DFT results

Formula & Space group & Case & Functional & Remark & Result \\
\hline
AlN (aluminum nitride) & P6$_{3}$mc, hexagonal & wurtzite, (10$\bar{1}$0)[0001] shear, all other stress components relaxed & GGA-PBEsol & - & true (Cauchy) shear stress when sheared by 1.4% 1.56 GPa; true (Cauchy) shear stress when sheared by 3.5% 3.89 GPa; true (Cauchy) shear stress when sheared by 7% 7.73 GPa; true (Cauchy) shear stress when sheared by 10.5% 11.5 GPa; true (Cauchy) shear stress when sheared by 14% 15.0 GPa; true (Cauchy) shear stress when sheared by 17.5% 18.4 GPa \\
monoclinic (P21/c) HfO2 with Ce on 6.25% of the cation sites & - & clamped to the polar phase's (111) plane at -2% biaxial strain, in its own lowest orientation, one quasi-random Hf30Ce2O64 cell & r²SCAN & not checked against measurements; the monoclinic phase is strongly distorted & energy relative to the polar orthorhombic Pca2_1 film -1.2 meV per formula unit \\
the reaction Rh(acac)(CO)2* → Rh(acac)(CO)* + CO* on Si-terminated MnP-type RhSi(011) (axes b < a < c) & - & acac: acetylacetonate & harmonic transition-state theory on r2SCAN+rVV10//rev-vdW-DF2 & the same calculation in rev-vdW-DF2 missed its lab check on barriers; a lower path, on which other bonds change too, may exist & log₁₀ of the forward rate constant k$_{f}$ (s⁻¹) at 200 °C 2.6; log₁₀ of the forward rate constant k$_{f}$ (s⁻¹) at 300 °C 4.4; log₁₀ of the forward rate constant k$_{f}$ (s⁻¹) at 400 °C 5.8; log₁₀(k_−1/s⁻¹), reverse step, per site with θ = 1 for each reacting adsorbate, T = 300 °C 2.1; common logarithm of the reaction probability per molecule striking the surface from the gas at 300 °C 0.0 \\
SiBr$_{2}$Cl$_{2}$/MoSi$_{2}$(10$\bar{1}$1) (hexagonal phase, Si termination) & - & - & detailed balance with unit sticking on r2SCAN+rVV10//rev-vdW-DF2 & the same calculation in rev-vdW-DF2 missed its lab check on binding energies & log10 of the desorption rate constant in s⁻¹ at 200 °C 12.1; log10 of the desorption rate constant in s⁻¹ at 300 °C 12.9; log10 of the desorption rate constant in s⁻¹ at 400 °C 13.4 \\